{"formula": "K2SrHgSbAs", "sg": "Pmc2_1", "xc": "HSE06 with spin-orbit coupling", "CBM spin splitting (HSE06) [meV]": 14, "αR (CBM, HSE06) [eV Å]": 0.92, "fraction of the CBM spin texture along a single axis (HSE06) [%]": 89, "overall single-axis fraction of the CBM spin texture (HSE06) [%]": 89}
{"formula": "hafnium oxide (HfO2)", "sg": "Pca2_1", "observed": "HfO2 (phase not stated): band gap 5.8 eV", "xc": "HSE06 with spin-orbit coupling", "CBM spin splitting (HSE06) [meV]": 77, "energy gap Eg from the HSE06 hybrid functional with spin–orbit interaction [eV]": 6.04, "uniaxial share of the spin texture around the valence band maximum, calculated with HSE06 [%]": 100, "VBM spin splitting (HSE06) [meV]": 0.000, "linear-in-k spin-splitting parameter of the valence band edge from HSE06 [eV Å]": 0.09, "difference between the minimum direct gap and the fundamental gap (HSE06+SOC) [eV]": 0.33}
{"formula": "body-centered cubic sulfur hexafluoride", "xc": "HSE06 with spin-orbit coupling", "CBM spin splitting (HSE06) [meV]": 0.000, "energy gap Eg from the HSE06 hybrid functional with spin–orbit interaction [eV]": 9.07, "VBM spin splitting (HSE06) [meV]": 0.000, "split-off energy Δ0 at the valence-band maximum in HSE06 [eV]": 0.038, "linear-in-k spin-splitting parameter of the valence band edge from HSE06 [eV Å]": 0.00, "HSE06 linear spin-splitting constant α_CBM [eV Å]": 0.00}
{"formula": "mercurous nitrite (HgNO2)", "sg": "P2_1/c", "xc": "HSE06 with spin-orbit coupling", "CBM spin splitting (HSE06) [meV]": 0.000, "energy gap Eg from the HSE06 hybrid functional with spin–orbit interaction [eV]": 3.29, "VBM spin splitting (HSE06) [meV]": 0.000, "linear-in-k spin-splitting parameter of the valence band edge from HSE06 [eV Å]": 0.00, "HSE06 linear spin-splitting constant α_CBM [eV Å]": 0.00, "difference between the minimum direct gap and the fundamental gap (HSE06+SOC) [eV]": 0.06}
{"formula": "tin monosulfide (SnS)", "sg": "Ama2", "observed": "SnS (orthorhombic, Pnma): band gap 1.1 eV (approximate)", "xc": "HSE06 with spin-orbit coupling", "CBM spin splitting (HSE06) [meV]": 0.000, "energy gap Eg from the HSE06 hybrid functional with spin–orbit interaction [eV]": 0.34, "VBM spin splitting (HSE06) [meV]": 1, "HSE06 linear spin-splitting constant α_CBM [eV Å]": 0.04, "difference between the minimum direct gap and the fundamental gap (HSE06+SOC) [eV]": 0.77, "valley splitting energy at the top of the valence band with the HSE06 hybrid functional [meV]": 1}
{"formula": "CsBi(CO3)2", "sg": "P-1", "xc": "HSE06 with spin-orbit coupling", "CBM spin splitting (HSE06) [meV]": 0.000, "energy gap Eg from the HSE06 hybrid functional with spin–orbit interaction [eV]": 4.27, "VBM spin splitting (HSE06) [meV]": 0.000, "linear-in-k spin-splitting parameter of the valence band edge from HSE06 [eV Å]": 0.00, "HSE06 linear spin-splitting constant α_CBM [eV Å]": 0.00, "difference between the minimum direct gap and the fundamental gap (HSE06+SOC) [eV]": 0.00}